{"compound": "insertion reaction B(CH3)3 + SiF2 → CH3B(CH3)SiF2CH3 in the gas phase", "method": "ωB97X-D3(BJ)", "Hirshfeld atomic charge q(B) in the product [e]": 0.11, "Hirshfeld atomic charge q(Si) in the product [e]": 0.43}